Calculated properties

r²SCAN predicts that BaInF5 (Immm) has a mean atoms-in-molecules (AIM) charge on Ba of 1.76 e, a mean atoms-in-molecules (AIM) charge on In of 2.21 e and a mean atoms-in-molecules (AIM) charge on F of -0.79 e.

r²SCAN gives tetragonal Ga3Ni12V (P4/mmm) a vanadium site moment of -0.13 Bohr magnetons.